Within r2SCAN, MoW6 (C2/m) (at 3 GPa) is found to have an average DOS within approximately ±0.2 eV of the Fermi level of 0.418 states/eV per atom. MgBeZn3Se5 (Imm2) was studied in HSE06, where its computed electronic band gap equals 2.90 eV. Pd8Os (No. 139) was studied in PET-OMat-S (machine-learned potential) (remark: without LO-TO splitting), where its ω_max(Γ) equals 202 cm^-1. Within HSE06+D3, RuN3O3I (No. 186) (on the lattice of RuN3O3Br) is found to have a computed direct gap Eg,dir of 1.807 eV. Ga3AgPtPd3La2 (No. 8) (-3% biaxial strain in the (001) plane, other dimensions held) was studied in HSE06, where its computed electronic band gap equals 0.00 eV. Within MACE-MPA-0+D3(BJ) (machine-learned potential), C4H12Br4FeAs (No. 216) (+1.5% shear strain between [001] and [110]) is found to have a strain energy Es of 0.071 meV per atom and a shear stress component of 0.097 GPa. Cu3Se2 (No. 155) (+3.6% biaxial strain in the (0001) plane) was studied in HSE12s, where its average DOS within approximately ±0.2 eV of the Fermi level equals 0.436 states/eV per atom. Within r²SCAN+rVV10, InBi2SbTe6 (No. 6) is found to have a computed direct gap Eg,dir of 0.880 eV.